First-principles data

4H-SiC, vanadium at the Si position, 4H polytype, charge -1, spin 1, on the quasi-cubic site of Si, about C3v symmetry, nucleus: V with 4 C at 2.02 to 2.06 Å, part of the defect and with the most spin
functional: PBEsol on HSE06 geometries
remark: transition-metal guests' couplings missed their lab check; the orbital term is left out, and may be large
isotropic hyperfine constant a_iso of vanadium-51: -61.1 MHz
vanadium-51 axial hyperfine parameter b (with A∥ = a + 2b): 5.01 MHz